low-density non-crystalline InGaZnO4 (mass density 5.53 g/cm³), O atom (of a hydroxyl; neighbours Ga at 1.86 Å (which has 4 O), Ga at 1.90 Å (4 O); H at 1.033 Å; 1.03 Å from the defect) at interstitial H (charge +1; as a hydroxyl; nearest metals Ga at 2.3 Å, Ga at 2.3 Å, Zn at 2.5 Å, In at 2.9 Å and In at 3.0 Å) | HSE06 on r2SCAN geometries (remark: such values missed their lab check; a learned potential made the glass; includes a lasting rearrangement of the glass) | nuclear quadrupole coupling constant C_Q of ¹⁷O: 7.09 MHz | asymmetry parameter of the nuclear quadrupole interaction: 0.05